Calculated properties

Crystal & Case & Theory & Remark & Result \\
\hline
amorphous Ta$_2$O$_5$ with a surface OH concentration of 4.7 per nm² & reaction O-H* + O-TaCl4* → (O)2TaCl3* + HCl (later ligand exchange; following O-H* + TaCl5 → O-TaCl4* + HCl; the grafted Ta is bonded to one O of the surface; one surface proton has also moved), cell cross-section 1.27 nm² parallel to the surface & r2SCAN+rVV10 & one patch of a glass that a learned potential made & zero-point correction to the activation barrier -0.13 eV \\
reaction Ru(CH3CH)Cp(CO)2* → RuCp(CO)2* + CH3CH* on Ru(10-11) & - & harmonic transition-state theory on rev-vdW-DF2 & this method missed its lab check on barriers; an adsorbate's ring lies on the surface, and has nearly left its metal; a lower path, on which other bonds change too, may exist & log10 of the forward rate constant in s⁻¹ (200 °C) 11.3; log10 of the forward rate constant in s⁻¹ (300 °C) 11.7; log10 of the forward rate constant in s⁻¹ (400 °C) 11.9 \\
Hf$_{0.5}$Zr$_{0.5}$O$_2$:Zn (Pca2₁, 3.12% cation-site substitution, 1.56% of O sites vacant for charge balance) & (001) film, in-plane biaxial strain +2%, a single quasi-random Zr$_{16}$Hf$_{15}$ZnO$_{63}$ configuration, best (lowest) unconstrained path found for reversing P in 32 f.u. & HSE06 on r2SCAN+rVV10 geometries & not checked against measurements; the path passes a structure below both polar states; its saddle is one of uniform reversal & switching barrier 9.8 meV per formula unit \\
the product complex of the gas-phase ligand exchange Ti(CH3)Cl3 + Al(N(CH3)2)3 → Ti(N(CH3)2)Cl3 + Al(N(CH3)2)2(CH3) & singlet & PW6B95-D3(BJ)//ωB97X-D3(BJ) & not checked against measurements & enthalpy at 298 K relative to the separated reactants -188.5 kJ/mol \\